Zn₂Ga₂O₅ (zinc gallium oxide) (space group R3m) was studied in r2SCAN, where its clamped-ion dielectric permittivity ε(∞) equals 4.05, its ionic contribution to the dielectric constant equals 8.17, its optical refractive index equals 2.01, its refractive index anisotropy (Δn) equals 0.008, its normal-incidence reflectivity from ε∞ equals 0.113 and its electronic polarisability equals 11.8 Å³ per formula unit.
RbCdBr₃ (rubidium cadmium bromide) (space group Pnma) was studied in r2SCAN+rVV10 (remark: without LO-TO splitting), where its ω_max(Γ) equals 180 cm⁻¹.
HfVO₄ (hafnium vanadium oxide) (space group P2/c) (temperature: 600 K) was studied in r2SCAN+U, where its phononic part of the thermal conductivity equals 4.3 W m⁻¹ K⁻¹, its isotopically pure κph equals 4.3 W m⁻¹ K⁻¹, its lattice thermal conductivity at a grain size of 100 nm equals 3.4 W m⁻¹ K⁻¹, its phonon thermal diffusivity equals 1.2 mm²/s, its ρc_v equals 3.69 MJ/(m³ K) and its anharmonic phonon linewidth as a percentage of phonon frequency (weighted by heat capacity) equals 4.2.
Conduction electrons in κ-AlF₃ was studied in HSE06+SOC, where its Seebeck coefficient S at T = 600 K and doping concentration 1e+18 cm⁻³ equals -507 μV K⁻¹, its Seebeck coefficient S at T = 600 K and doping concentration 1e+19 cm⁻³ equals -311 μV K⁻¹ and its Seebeck coefficient S at T = 600 K and doping concentration 1e+20 cm⁻³ equals -136 μV K⁻¹.
Within r2SCAN+U+rVV10, TiCl₃ (titanium chloride) (space group C2/c) (temperature: 600 K) is found to have a cubic anharmonic force as a percentage of the harmonic force at classical thermal displacements of 28, a four-phonon share of heat-carrying phonon scattering in per cent of 23 and a wave-like tunneling share of κL in percent of 18.
Within r2SCAN, CuFe₂InSe₄ (copper iron indium selenide) (space group I4̄2m) is found to have a vib. free energy (50 K) of 26 meV atom⁻¹, a vib. free energy (100 K) of 21 meV atom⁻¹, a vib. free energy (200 K) of -2 meV atom⁻¹, a vib. free energy (298 K) of -36 meV atom⁻¹, a vib. free energy (600 K) of -184 meV atom⁻¹ and a vib. free energy (1000 K) of -439 meV atom⁻¹.
Within r2SCAN, L12 VRh₃ (temperature: 300 K) is found to have a wavenumber below which vibrational modes carry 50% of the heat current of 144 cm⁻¹ and a wavenumber below which vibrational modes carry 90% of the heat current of 197 cm⁻¹.
RbLiNpCl₆ (rubidium lithium neptunium chloride) (space group P3̄1c) was studied in r2SCAN+rVV10, where its vib. free energy (50 K) equals 25 meV atom⁻¹, its vib. free energy (100 K) equals 18 meV atom⁻¹, its vib. free energy (200 K) equals -9 meV atom⁻¹, its vib. free energy (298 K) equals -47 meV atom⁻¹, its vib. free energy (600 K) equals -206 meV atom⁻¹ and its vib. free energy (1000 K) equals -477 meV atom⁻¹.
Sr3Y(BO3)3 (space group R-3) (at 300 K) was studied in r2SCAN, where its κL ∥ a (within one 100 nm grain) equals 0.92 W m⁻¹ K⁻¹, its lattice thermal conductivity along the b axis within a single 100 nm grain equals 0.92 W m⁻¹ K⁻¹ and its lattice thermal conductivity κL of an individual 100 nm crystallite along the c axis equals 1.2 W m⁻¹ K⁻¹.
Within r2SCAN, Nb₄VS₈ (niobium vanadium sulfide) (space group P6₃/mmc) is found to have a vib. free energy (50 K) of 50 meV atom⁻¹, a vib. free energy (100 K) of 48 meV atom⁻¹, a vib. free energy (200 K) of 38 meV atom⁻¹, a vib. free energy (298 K) of 20 meV atom⁻¹, a vib. free energy (600 K) of -78 meV atom⁻¹ and a vib. free energy (1000 K) of -265 meV atom⁻¹.
Within r2SCAN+rVV10, SbAsP2 (space group Cm) (at 300 K) is found to have a κL ∥ a (within one 100 nm grain) of 1.4 W m⁻¹ K⁻¹, a lattice thermal conductivity along the b axis within a single 100 nm grain of 14 W m⁻¹ K⁻¹ and a lattice thermal conductivity κL of an individual 100 nm crystallite along the c axis of 3.1 W m⁻¹ K⁻¹.
CaCrTi(PO4)3 (space group R3c) was studied in r2SCAN+U, where its rms displacement of Ca along c at 298 K equals 0.066 Å, its square root of the mean-square displacement (MSD) of Ca along an axis normal to c at 298 K equals 0.117 Å, its rms displacement of Cr along c at 298 K equals 0.058 Å, its square root of the mean-square displacement (MSD) of Cr along an axis normal to c at 298 K equals 0.066 Å, its rms displacement of Ti along c at 298 K equals 0.058 Å and its square root of the mean-square displacement (MSD) of Ti along an axis normal to c at 298 K equals 0.067 Å.
Au₃NbTe₄ (gold niobium telluride) (space group P4̄3m) (temperature: 300 K) was studied in r2SCAN+rVV10, where its phonon frequency below which 50% of the heat is carried for a grain size of 100 nm equals 24 cm⁻¹ and its phonon frequency below which 90% of the heat is carried for a grain size of 100 nm equals 38 cm⁻¹.
Within r2SCAN+rVV10 and r2SCAN, InSbS₄ (space group P2/m) is found to have a frequency of the strongest IR mode of 193 cm⁻¹, a highest infrared intensity among the vibrational modes of 1150 km/mol, a total intensity of the IR-active modes of 2309 km/mol and a highest infrared-active longitudinal optical mode frequency of 353 cm⁻¹.
Within r2SCAN, MgSc₂O₄ (magnesium scandium oxide) (space group Fd3̄m) (temperature: 600 K) is found to have a wavenumber below which vibrational modes carry 50% of the heat current of 84 cm⁻¹ and a wavenumber below which vibrational modes carry 90% of the heat current of 253 cm⁻¹.
Within r2SCAN+SOC, conduction electrons in BiInAl₂S₆ (bismuth indium aluminum sulfide) (space group C2/c) is found to have a Seebeck coefficient S at T = 900 K and doping concentration 1e+18 cm⁻³ of -670 μV K⁻¹, a Seebeck coefficient S at T = 900 K and doping concentration 1e+19 cm⁻³ of -471 μV K⁻¹, a Seebeck coefficient S at T = 900 K and doping concentration 1e+20 cm⁻³ of -275 μV K⁻¹ and a Seebeck coefficient S at T = 900 K and doping concentration 1e+21 cm⁻³ of -88 μV K⁻¹.